Simulation summary

When PtCo₄PdCu₂ (P4/mmm) is calculated with PBEsol+DMFT, the largest lasting moment of a d shell in the paramagnet is 1.518 μB, the largest instantaneous moment of a d shell is 1.842 μB and the mass enhancement of the quasiparticles is 5.527.
We ran r²SCAN+SOC on Pb substituting for Bi in Sr4GaBi (C2/c) (1 in 4) (remark: doubtful: it includes the strain energy of another functional's geometry) and found that its substitution energy is 0.62 eV.
When a (001) film of TiTa2Ge6 (about 14 Å thick ({0001} on the underlying hexagonal axes), with Zr for the outermost Ta) is calculated with PBEsol, the mean distance to the nearest neighbour is 2.660 Å, the height between the outermost atoms is 11.46 Å and the distance from a replaced site to the nearest atom of the rest of the film is 2.728 Å.
When a Sn substitutional on Be in B3 BeSe (site fraction 1/16) is calculated with B3LYP, the theoretical gap between filled and empty levels is 2.079 eV.
We ran PBEsol on Mn₄V₅Ti (P4/mmm) (remark: without LO-TO splitting) and found that its top optical phonon is 376 cm-1.
We ran PBEsol on a Co substitutional on Ni in NiMgSi (Pnma) (site fraction 1/8) and found that its density of states within about 0.4 eV of the Fermi level is 0.366 states/eV per atom.
We ran r²SCAN+rVV10 on a Zn substitutional on Co (next to 8 Co and 4 Rh) in Co₅Rh₄ (I4/mmm) (site fraction 1/15) and found that its density of states within about 0.4 eV of the Fermi level is 0.913 states/eV per atom, its spin polarisation near the Fermi level is -43.40 %, its net spin moment of the cell is 38.81 μB and its largest spin moment on one atom is 2.143 μB.
When a neutral vacancy on the H sublattice in Cu₂PtC₆N₈H₆ (P3̄m1) (69-site supercell) is calculated with vdW-DF-C09, the theoretical widest gap near the Fermi level is 1.865 eV and the theoretical gap between filled and empty levels is 0.441 eV.
We ran PBEsol+D3(BJ) on an isolated sheet of SnSSe (C2/m) (2 layers thick) and found that its ionization energy is 6.07 eV.
We ran PBEsol on PtLa₂Se (R3̄m) and found that its elastic constant C33 is 121.7 GPa, its elastic constant C44 is 24.72 GPa, its Poisson's ratio (Hill average) is 0.332, its longitudinal speed of sound in a polycrystal is 3.583 km/s, its transverse speed of sound in a polycrystal is 1.796 km/s and its elastic Debye temperature is 199.0 K.
We ran r²SCAN on HgMgS₂ (Pna2₁) and found that its volume is 24.3 Å³/atom.
We ran HSE06 on Sn₂Ga₃PtCa₃ (P31m) and found that its density of states within about 0.4 eV of the Fermi level is 0.287 states/eV per atom.
When a Ge substitutional on Si (3-fold site) in Ni₂Hf₃Si₄ (C2/m) (site fraction 1/12) is calculated with r²SCAN, the lattice constant a is 9.606 Å, the lattice constant b is 3.912 Å, the lattice constant c is 7.588 Å, the mean distance from the doped site to its 3 nearest neighbours is 2.383 Å and the change in volume per atom is 0.642 %.
When LaCuIrGe2 (I-4m2) is calculated with rev-vdW-DF2 (remark: doubtful: it includes the strain energy of another functional's geometry), the energy of formation is -0.51 eV/atom.
When the (100) surface of Fe₂Sr₂OSe₂F₂ (I4/mmm) (4.0 Å thick layer) is calculated with HSEsol, the theoretical band gap is 1.77 eV.
We ran HSE06 on the (010) surface of LuH₂O₂Cl (P2₁/m) (5.2 Å thick layer) and found that its theoretical band gap is 5.80 eV.